Simulation summary

| formula | case | theory | remark | result |
|---|---|---|---|---|
| α-cristobalite SiO2(101) with 4.9 F per nm² | Zr atom (in C6H18N3Zr; bonded to 3 N, and to F and O of the surface) of reacted Zr(NMe2)4 (split into C6H18FN3Zr (with F from the slab, on O and Si) and C2H6N (on Si)), coverage 0.61 per nm² | r²SCAN ΔSCF on r²SCAN+rVV10 geometries | not checked against measurements; other products may be lower; less sure for a transition metal in a compound | core-level binding-energy shift of Zr 3d5/2 with respect to Zr bonded to 4 N in Zr(NMe2)4 vapor 2.29 eV; initial-state part of the Zr 3d5/2 shift (relative to Zr bonded to 4 N in gaseous Zr(NMe2)4) 2.68 eV; final-state (screening) part of the Zr 3d5/2 shift (relative to Zr bonded to 4 N in gaseous Zr(NMe2)4) -0.39 eV |
| hydroxylated m-ZrO<sub>2</sub>(-111) slab with 4.5 bridge-bonded OH per nm² of surface | surface Zr atom (bonded to 7 O, and to O of the adsorbate; 1.2 Å below the adsorbate-free surface's top heavy atom) beside intact adsorbed tricarbonyl(1,3-cyclohexadiene)ruthenium, coverage 0.75 × 10¹⁴ cm⁻² | HSE06 ΔSCF on r²SCAN+rVV10 geometries | its lab check passed, but had no case like this; less sure for a transition metal in a compound | Zr 3d5/2 core-level shift with respect to the substrate line 0.56 eV |
| clean c-TaN(100) with a distorted structure | Zr atom (bonded to 3 N and 5 C, and to N of the surface) of intact adsorbed ZrCp(NMe2)3, coverage 0.65 × 10¹⁴ cm⁻² | PBEsol ΔSCF on r²SCAN+rVV10 geometries | not checked against measurements; the thin slab distorts; the surface is metastable, as it has a lower form; the slab is probably too thin, so it may be 0.4 eV off; less sure for a transition metal in a compound | core-level Zr 3d5/2 binding-energy shift (relative to Zr bonded to 3 N and 5 C in gaseous ZrCp(NMe2)3, after adding the adsorbate-free surface's work function) -1.30 eV |
| hydroxylated (001) surface of anatase TiO<sub>2</sub> with 4.7 terminal OH groups per nm² | Zr atom (in C6H18N3Zr; bonded to 3 N, and to 3 O of the surface) of the adsorbed product of the step O-H* + Zr(NMe2)4 → O-Zr(NMe2)3* + HNMe2, coverage 0.78 × 10¹⁴ cm⁻² | PBEsol ΔSCF on r²SCAN+rVV10 geometries | not checked against measurements; the real surface's full reconstruction is left out; the product may have lower forms; less sure for a transition metal in a compound | core-level binding-energy shift of Zr 3d5/2 with respect to Zr bonded to 4 N in Zr(NMe2)4 vapor 1.34 eV |
| (0001)-oriented α-Al<sub>2</sub>O<sub>3</sub> with its surface hydroxylated to 15.3 bridging OH per nm² | Zr atom (bonded to 4 O, and to 3 O of the surface) of intact adsorbed Zr(OMe)4, coverage 0.73 × 10¹⁴ cm⁻² | r²SCAN ΔSCF on r²SCAN+rVV10 geometries | not checked against measurements; less sure for a transition metal in a compound | core-level Zr 3d5/2 binding-energy shift (relative to Zr bonded to 4 O in gaseous Zr(OMe)4) -1.41 eV; initial-state part of the Zr 3d5/2 shift (relative to Zr bonded to 4 O in gaseous Zr(OMe)4) -0.40 eV; final-state (screening) part of the Zr 3d5/2 shift (relative to Zr bonded to 4 O in gaseous Zr(OMe)4) -1.01 eV |